Task: estimate the optB88-vdW result for the ScHfN (11-20) surface (P3m1) (8.0 Å film).
Answer: density of states within about 0.2 eV of the Fermi level 0.867 states/eV per atom